With r2SCAN (VASP), we obtain for aluminum substituting for carbon at a (0001) quadruple Shockley-type stacking fault, (4,4) in Zhdanov notation, in SiC (space group P63mc) (4H polytype, Zhdanov notation read towards the Si face, charge state -1, referenced to its bulk cubic site on the lower-energy side of the polar fault) (remark: not checked against measurements; uncertain by about 0.01 eV from the potential step across the fault) a relative energy of the site with local hexagonal stacking 0.9 Å from the fault midplane on the cation-face side of 0.125 eV, a relative defect energy ΔE at a cubic (k) site 1.6 Å from the fault mid-plane towards the anion-polar face of 0.083 eV, a site energy at 3.5 Å from the fault center toward the cation face (cubic stacking) of 0.113 eV, a relative defect energy ΔE at a cubic (k) site 4.1 Å from the fault mid-plane towards the anion-polar face of 0.187 eV and a segregation energy E_seg (negative if favourable) in locally hexagonal stacking, 14.2 Å from the fault centre on the anion-face side of 0.308 eV.

With PBEsol on rescaled r2SCAN geometries (VASP), we obtain for C on P's site at the coherent twin boundary on (111) in GaP (space group F-43m) (a rotation twin, charge -1, relative to its site in the bulk on the polar fault's lower-energy side) (remark: not checked against measurements; uncertain by about 0.005 eV from the potential step across the fault) a relative energy of the site with local hexagonal stacking 1.2 Å from the fault midplane on the cation-face side of 0.034 eV, a relative defect energy ΔE at a cubic (k) site 2.0 Å from the fault mid-plane towards the anion-polar face of 0.020 eV and a relative defect energy ΔE at a cubic (k) site 5.1 Å from the fault mid-plane towards the anion-polar face of 0.002 eV.

Calculations on Sb_Si at the (111) intrinsic stacking fault in Si (space group Fd-3m) (q = 0, with its own carrier (heavy-doping limit), referenced to the same site in the bulk) with HSE06 on r2SCAN geometries (VASP) (remark: not checked against measurements; the cell has little or no gap; may be wrong, to judge by measurements) yield a segregation energy in a hexagonally stacked layer 0.4 Å from the fault centre of -0.063 eV and a segregation energy in a hexagonally stacked layer 2.8 Å from the fault centre of -0.032 eV.

With HSE06 on r2SCAN geometries (VASP), we obtain for substitutional Bi solute on the Ge site at a coherent (111) twin boundary in Ge (space group Fd-3m) (+1 charge state, referenced to the corresponding site in the bulk) (remark: not checked against measurements) a segregation energy in a hexagonally stacked layer 1.2 Å from the fault centre of -0.063 eV and an E_site at d = 2.1 Å from the fault center (cubic layer) of -0.017 eV.

Calculations on Ti substituting for Ga at the (110) antiphase boundary in GaAs (space group F-43m) (boundary with a lateral offset from the ideal structure, +1 charge state, energy at its bulk site set to zero) with HSE06 on r2SCAN geometries (VASP) (remark: not checked against measurements) yield an E_site at d = 0.9 Å from the fault center (neighbors: 1 Ga, 3 As) of 0.528 eV and a relative energy of the site adjacent to 4 arsenic atoms at a distance of 3.0 Å from the middle of the fault of -0.029 eV.

Calculations on Zn_Ru at the (111) intrinsic stacking fault in Ru (space group Fm-3m) (ΔE = E(site) − E(bulk site)) with RPBE on rescaled r2SCAN geometries (VASP) (remark: not checked against measurements; the reference site may not be converged) yield a segregation energy in a hexagonally stacked layer 1.1 Å from the fault centre of 0.366 eV, an E_site at d = 3.2 Å from the fault center (cubic layer) of 0.076 eV and an E_site at d = 5.4 Å from the fault center (cubic layer) of -0.080 eV.